AgGaSTe in #9; HSE06; ΔH$_f$ -0.49 eV atom⁻¹